First-principles data

hexagonal Zr4C2SbP in P-6m2 / r2SCAN / hyperbolic window width 0.01 eV / average interband dielectric loss factor ε″ over the 800–2500 nm band 42
LaRh4Ga6 in P-6m2 / r2SCAN / hyperbolic window width 0.00 eV / average interband dielectric loss factor ε″ over the 800–2500 nm band 52
tetragonal Mg4In4Sn in I4/mmm / r2SCAN / hyperbolic window width 0.00 eV / average interband dielectric loss factor ε″ over the 800–2500 nm band 66
orthorhombic Mg2IrP in Amm2 / r2SCAN / hyperbolic window width 0.00 eV / average interband dielectric loss factor ε″ over the 800–2500 nm band 19